compound, space group, theory, volume per atom [Å^3/atom]
BTaTe, "R-3m, #166", LDA, 16.2
AsGaInP, "Pmm2, #25", LAK, 25.3